r²SCAN gives BaCaZr2O6 (R3) a ΔH_f of -3.55 eV per atom.